DFT results

According to r2SCAN+rVV10, the reaction Si-O + H2S → Si-SH + H-O of one molecule with one Si-O bond in amorphous La2Si2O7 (at one 1.61 Å bond picked for a low transition state, with the attacked Si bonded to 4 O, and the leaving O to 1 Si and 2 La at angles of 99° and 109° to the bond) (remark: this method missed its lab check on reaction energies; a learned potential made the glass; other bonds change too; the search is unsure in glasses with a metal; the attacked bond doesn't fully break) has a reaction energy (from the free gas and the empty glass, negative if favourable) of 0.75 eV.
At the PBEsol level, Y diffusion along the Σ11 symmetric tilt grain boundary of fcc Ir with boundary plane (113) and tilt axis [1-10] (remark: the same calculation in r2SCAN missed its lab check) shows an activation energy including any defect formation (along [1-10]) of 3.51 eV, an activation energy including any defect formation (along [33-2]) of 4.26 eV, an activation energy in the easiest direction minus the bulk's of -0.55 eV and an activation energy in the easiest direction minus the bulk's, plus the segregation energy of -1.58 eV.